Simulation summary

pristine AlN(10-10), surface Al atom (bonded to 3 N, and to C of the adsorbate; level with the adsorbate-free surface's top heavy atom; one of 2 alike) beside adsorbed RuCp2 (with a ligand detached from its metal), adsorbate coverage of 1.08 per nm² | HSE06 ΔSCF on r2SCAN+rVV10 geometries (remark: its lab check passed, but had no case like this; partly dissociated, with a bond stretched by over 18%) | Al 2p3/2 chemical shift referenced to the substrate's own Al 2p3/2 line: 0.44 eV